Simulation summary

1. one HF molecule on free-standing monolayer h-BN with a 16-atom hole (four rings, fused as in pyrene) whose 10 rim atoms each carry one H, the relaxed defect's two sides differ, and one is called the upper: r2SCAN+rVV10 vibrational zero-point correction to the saddle-point energy for permeation, measured from the free gas 0.028 eV